MnCuF₆ [No. 148] by r2SCAN+rVV10 (remark: not the ground state; doubtful: it includes the strain energy of another functional's geometry) -> ΔH_f -2.4 eV/atom
Cd₂Mg₂STe₃ [No. 156] by PET-OMAD-S (machine-learned potential) -> ΔH_f -0.7 eV/atom
SrLaAg₂P₂ [No. 164] by PBEsol -> ΔH_f -0.8 eV/atom
ScNi₄In [No. 65] by r²SCAN -> ΔH_f -0.2 eV/atom
Ti6ZnTe2 [P-62m] by SCAN -> ΔH_f -0.4 eV/atom
VPd [P4/nmm] by MS-PBEl -> ΔH_f -0.3 eV/atom
Zr₂S₃Se [No. 6] by rev-vdW-DF2 -> ΔH_f -1.7 eV/atom
lithium hydrosulfide (LiHS) [No. 40] by RPA@r2SCAN -> ΔH_f -0.9 eV/atom [experimental value: LiHS (phase not stated): formation enthalpy = -60.1 kcal/mol, or -0.869 eV/atom (298 K)]
Ba₃SrBr₄I₄ [No. 107] by TPSS (remark: doubtful: it includes the strain energy of another functional's geometry) -> ΔH_f -2.2 eV/atom
TaCu₂Zn₃ [No. 123] by PET-OMat-S (machine-learned potential) -> ΔH_f -0.1 eV/atom
ScAgZnAl [F-43m] by PET-OMAD-S (machine-learned potential) -> ΔH_f -0.4 eV/atom
Ba₂FeLi [No. 160] by MACE-MPA-0 (machine-learned potential) -> ΔH_f 0.4 eV/atom
CdScAu₂Si₂ [No. 187] by r²SCAN -> ΔH_f -0.4 eV/atom
CaPbO₂S [No. 99] by LDA (remark: doubtful: it includes the strain energy of another functional's geometry) -> ΔH_f -1.7 eV/atom
PbHg4Se2Te3 [R3m] by r²SCAN -> ΔH_f -0.2 eV/atom
HfZrZn₂ [No. 123] by r²SCAN -> ΔH_f -0.3 eV/atom
SrCd₂SnSi [No. 107] by BLYP -> ΔH_f -0.2 eV/atom
VTa₂ [No. 139] by PET-OMat-S (machine-learned potential) -> ΔH_f 0.0 eV/atom
Hf₂Ti₄CN₅ [No. 156] by MS1 (remark: doubtful: it includes the strain energy of another functional's geometry) -> ΔH_f -1.6 eV/atom
TaNbGe [No. 69] by PBEsol -> ΔH_f -0.4 eV/atom
TiGeO4 [I-4m2] by HSE06 -> ΔH_f -2.5 eV/atom
Nb2WMoC4 [P3m1] by HSE06 (remark: doubtful: it includes the strain energy of another functional's geometry) -> ΔH_f -0.2 eV/atom
LuCuCd [P63/mmc] by optB88-vdW -> ΔH_f -0.2 eV/atom
Sr₂Mo₄SiGe₃C₂ [No. 107] by r2SCAN+SOC -> ΔH_f -0.3 eV/atom
RbKCd₂Cl₄Br₂ [No. 139] by AM05 -> ΔH_f -1.3 eV/atom
Ca₂Cu₃Sb [No. 166] by r2SCAN+D3(BJ) -> ΔH_f -0.3 eV/atom
Zr₈SiGe₃ [No. 89] by PBEsol -> ΔH_f -0.8 eV/atom
InAlMo₂O₈ [No. 164] by BLYP -> ΔH_f -2.3 eV/atom
La₄Au₃Ge [No. 25] by TM (remark: doubtful: it includes the strain energy of another functional's geometry) -> ΔH_f -0.7 eV/atom
Sn2Mo2SSe7 [P3m1] by rMS-RPBEl (remark: doubtful: it includes the strain energy of another functional's geometry) -> ΔH_f -0.2 eV/atom
BaLaNi₂As₂ [No. 164] by HSE06 (remark: doubtful: it includes the strain energy of another functional's geometry) -> ΔH_f -1.0 eV/atom
TaSn2S2Se4 [P3m1] by MS-B86bl (remark: doubtful: it includes the strain energy of another functional's geometry) -> ΔH_f -0.4 eV/atom